Task: estimate the r²SCAN result for AlRhHf4 (#97).
Answer: worst-axis ρ0λ 54.6 ×10⁻¹⁶ Ω m²

Task: estimate the r²SCAN result for Sc6Ru5Ge (Immm).
Answer: worst-axis ρ0λ 34.0 ×10⁻¹⁶ Ω m²

Task: estimate the r²SCAN result for VGeSb (#129).
Answer: worst-axis ρ0λ 78.5 ×10⁻¹⁶ Ω m²

Task: estimate the r²SCAN result for In5Zn2Ti4 (#10).
Answer: worst-axis ρ0λ 66.3 ×10⁻¹⁶ Ω m²

Q: What does r²SCAN give for Ag5S2F (Cm)?
A: The worst-axis ρ0λ is 244 ×10⁻¹⁶ Ω m².

Task: estimate the r²SCAN result for InAg6Mg8 (#148).
Answer: worst-axis ρ0λ 14.5 ×10⁻¹⁶ Ω m²

Task: estimate the r²SCAN result for Ga2CuS4 (#111).
Answer: worst-axis ρ0λ 156 ×10⁻¹⁶ Ω m²

Q: What does r²SCAN give for Sc2Co3Al (R-3m)?
A: The worst-axis ρ0λ is 24.5 ×10⁻¹⁶ Ω m².

Q: What does r²SCAN give for HfZrCS (P63mc)?
A: The worst-axis ρ0λ is 45.7 ×10⁻¹⁶ Ω m².

Q: What does r²SCAN give for MgZn2-type Os2Lu?
A: The worst-axis ρ0λ is 16.5 ×10⁻¹⁶ Ω m².

Task: estimate the r²SCAN result for Y4GeN3 (P63/mmc).
Answer: worst-axis ρ0λ 163 ×10⁻¹⁶ Ω m²

Q: What does r²SCAN give for Rh2FeMg (#123)?
A: The worst-axis ρ0λ is 16.5 ×10⁻¹⁶ Ω m² and the transport spin polarization is 36 %.